First-principles data

At the r²SCAN level, NaLiMgCl4 (Imma, no. 74) shows an electron band mass of 0.43 m₀.
At the r²SCAN level, Bi2MoO6 (Pbca) shows an electron band mass of 0.37 m₀.
At the r²SCAN level, Y14Ge4O29F5 (P1, no. 1) shows an electron band mass of 6.20 m₀.
According to r²SCAN, Rb2Se2O7 (C2/c, no. 15) has an electron band mass of 0.76 m₀.
According to r²SCAN+rVV10, Ba5Al2As6 (Pbam) has an electron band mass of 0.42 m₀.
At the r²SCAN level, Ra2MgWO6 (Fm-3m, no. 225) shows an electron band mass of 1.20 m₀.
According to r²SCAN, La4Si2O7S3 (I41/amd, no. 141) has an electron band mass of 4.30 m₀.
At the r²SCAN level, RbIF6 (R-3, no. 148) shows an electron band mass of 3.80 m₀.
According to r²SCAN+rVV10, OsOBr2 (Immm, no. 71) has an electron band mass of 0.26 m₀.
According to r²SCAN+U, ZnVP2O7 (P-1) has an electron band mass of 0.52 m₀.
According to r²SCAN, KTlSnF6 (P-31c, no. 163) has an electron band mass of 0.80 m₀.
At the r²SCAN+rVV10 level, Tl2TiBr2Cl4 (C2/m, no. 12) shows an electron band mass of 2.20 m₀.